First-principles data

compound	symmetry	theory	remark	result
Rb4Np3PuSe8	R-3m	r2SCAN+rVV10 shifted to the HSE06 gap	-	long-wavelength limit of the optical refractive index n_∞ 2.39; optical dielectric constant 5.76; n(589 nm) 2.55; Δn (long-wavelength limit) 0.363; birefringence value (Δn) at λ = 589 nm 0.363; direct absorption onset at α = 1 μm⁻¹ 1.69 eV
monolayer PbI₂ in contact with graphite	-	r2SCAN+rVV10 with HSE06 band edges	this method failed a lab check: a barrier's change between two contacts, against spectra	electron injection barrier 0.092 eV
Ti3Co2In	P4/mmm	r2SCAN with spin–orbit coupling	-	anisotropy constant K -0.16 MJ/m³; MAE -0.046 meV per magnetic atom
trigonal ThIBr	P3m1, No. 156	r2SCAN+rVV10	-	calculated min. direct gap 0.66 eV